Simulation summary

r2SCAN+D3(BJ) gives a sheet of monoclinic Zr₂TaSnSe₈ in Pm, no. 6 (2 layers) a DOS within ~0.2 eV of EF of 0.250 states/eV per atom. r2SCAN gives aluminum replacing molybdenum in α-molybdenum diboride (1 in 8) a ΔE_sub of 0.54 eV.